Computed values

Calculations on ordered Ga0.4Al0.6N (Imm2) with r2SCAN yield a reciprocal of the direction-averaged inverse hole effective mass of 0.801 m0, a modulus of rigidity (Hill average) of 123.7 GPa, a modulus of elasticity (Hill average) of 309.2 GPa, a Voigt-Reuss-Hill Poisson ratio ν_VRH of 0.250 and a HV (empirical estimate) of 18.68 GPa.
Calculations on K2NaRhI4Br2 (C2/m) with r2SCAN (remark: doubtful) yield a reciprocal of the direction-averaged inverse hole effective mass of 1.248 m0.
With PBEsol+D3(BJ), we obtain for Hg3PI3 (Pm) a reciprocal of the direction-averaged inverse hole effective mass of 0.199 m0.
With mBEEF, we obtain for Ra2ZnF6 (P-3m1) (remark: doubtful) a reciprocal of the direction-averaged inverse hole effective mass of 3.782 m0.